Compound, Symmetry, Case, Functional, Remark, Change in rigid work of separation per Li atom relative to the pure crystal [eV], σ_max of the rigid traction–separation curve (estimated at the r²SCAN peak position) [GPa], "Estimated change in peak cohesive stress (σ_max − σ_max,pure)/σ_max,pure at the r2SCAN peak-traction opening [%]"
Cu, "Fm-3m, cubic", "cleavage along a (100) plane doped with Li at Cu sites, 3.92 Li per nm² or 1 per 4 primitive cells of the plane, neutral cell, cut between atomic planes 1.79 Å apart", PBEsol on rescaled r²SCAN geometries, not checked against measurements, -0.48, 22.0, -11.7